Simulation summary

PBEsol on HSE06 geometries gives Bi_{Si}-Pt_{Si} in Si (charge 0, spin 1/2, about Cs symmetry, nucleus: Si with 3 Si at 2.34 Å and 1 Bi at 2.62 Å, 4.34 Å from the atom with the most spin, mean of 2 alike) (remark: the ground state is unsure; the isotropic part lacks core polarization) an isotropic ²⁹Si hyperfine parameter A_iso of -9.93 MHz and a ²⁹Si anisotropic HFCC A_aniso (A∥ = A_iso + 2A_aniso) of -4.99 MHz.